{"formula": "ScTaO4 (scandium tantalum oxide)", "sg": "C2/m", "xc": "r2SCAN0", "ion-clamped dielectric constant": 3.63, "lowest optical phonon frequency at Γ [1/cm]": 74, "wavenumber of the highest vibrational mode at the Brillouin zone center with TO–LO splitting [1/cm]": 1037}
{"formula": "La9Sc7O24", "sg": "P-1", "xc": "r2SCAN", "ion-clamped dielectric constant": 4.60, "lowest optical phonon frequency at Γ [1/cm]": 46, "wavenumber of the highest vibrational mode at the Brillouin zone center with TO–LO splitting [1/cm]": 664, "mean polar phonon frequency [1/cm]": 104}
{"formula": "Si16C17", "sg": "P31m", "xc": "r2SCAN", "ion-clamped dielectric constant": 6.66, "lowest optical phonon frequency at Γ [1/cm]": 86, "wavenumber of the highest vibrational mode at the Brillouin zone center with TO–LO splitting [1/cm]": 981, "mean polar phonon frequency [1/cm]": 804}
{"formula": "Ba2LaAgTi4O12", "sg": "Amm2", "xc": "r2SCANh", "ion-clamped dielectric constant": 5.41, "lowest optical phonon frequency at Γ [1/cm]": -35, "wavenumber of the highest vibrational mode at the Brillouin zone center with TO–LO splitting [1/cm]": 834}
{"formula": "BaZnSnS4", "sg": "Ama2", "xc": "r2SCAN", "ion-clamped dielectric constant": 4.90}
{"formula": "orthorhombic BiTaO4", "xc": "HSE06", "ion-clamped dielectric constant": 4.94, "lowest optical phonon frequency at Γ [1/cm]": 37, "wavenumber of the highest vibrational mode at the Brillouin zone center with TO–LO splitting [1/cm]": 916}
{"formula": "pyrite-type SiO2", "sg": "Pa-3", "xc": "r2SCAN0", "ion-clamped dielectric constant": 3.51, "lowest optical phonon frequency at Γ [1/cm]": 360, "wavenumber of the highest vibrational mode at the Brillouin zone center with TO–LO splitting [1/cm]": 1023, "measured": "SiO2 (α-quartz, P3121): electronic permittivity = 2.4"}
{"formula": "Na3Li2Cu3Ti4O12", "sg": "P-62m", "xc": "r2SCAN+U", "ion-clamped dielectric constant": 4.94, "lowest optical phonon frequency at Γ [1/cm]": 68, "wavenumber of the highest vibrational mode at the Brillouin zone center with TO–LO splitting [1/cm]": 772, "lowest polar transverse optical phonon frequency ω_TO [1/cm]": 163, "zero-frequency birefringence": 2.36}